DFT results

We ran mBEEF on the (010) surface plane of manganese tetraboride (MnB4) (space group No. 58) (13.3 Å thick film) and found that its density of states N(E) averaged over approximately E_F ± 0.2 eV is 0.134 states/eV per atom, its spin polarization P close to the Fermi level is -10.54 % and its largest local magnetic moment (spin contribution) is 1.813 Bohr magnetons.
When the (11-20) surface of Co2Ni7 (space group P-31m) (8.5 Å film) is calculated with HSE12 (remark: doubtful: the run may have ended in a false, metastable or unconverged electronic or spin state), the density of states N(E) averaged over approximately E_F ± 0.2 eV is 0.166 states/eV per atom, the spin polarization P close to the Fermi level is 17.69 % and the largest local magnetic moment (spin contribution) is 2.206 Bohr magnetons.
We ran OFR2 on an IrMn5(10-10) slab (space group No. 189) (7.6 Å thick film) and found that its density of states N(E) averaged over approximately E_F ± 0.2 eV is 1.278 states/eV per atom.
We ran DFT (r2SCAN) on a Ru4TaTi3(110) slab (space group No. 123) (8.7 Å thick film) and found that its density of states N(E) averaged over approximately E_F ± 0.2 eV is 0.647 states/eV per atom.
We ran r2SCAN+SOC on an AsHfP(100) slab (space group No. 129) (7.2 Å thick film) (remark: doubtful) and found that its density of states N(E) averaged over approximately E_F ± 0.2 eV is 0.498 states/eV per atom.
We ran HISS on an Ag2GaPdY4(10-10) slab (space group No. 166) (4.3 Å thick film) and found that its density of states N(E) averaged over approximately E_F ± 0.2 eV is 0.786 states/eV per atom.
We ran DFT (r2SCAN) on an AuPd8Sn6(0001) slab (space group No. 148) (10.9 Å thick film) (remark: doubtful) and found that its density of states N(E) averaged over approximately E_F ± 0.2 eV is 0.378 states/eV per atom.
When CoPd4Al5 (space group P4/mmm) is calculated with DFT (r2SCAN), the density of states N(E) averaged over approximately E_F ± 0.2 eV is 0.286 states/eV per atom, the spin polarization P close to the Fermi level is 4.77 %, the Voigt–Reuss–Hill shear modulus is 70.78 GPa, the Young's modulus (Voigt–Reuss–Hill average) is 186.6 GPa, the elastic tensor component C11 is 232.0 GPa and the elastic tensor component C12 is 138.1 GPa.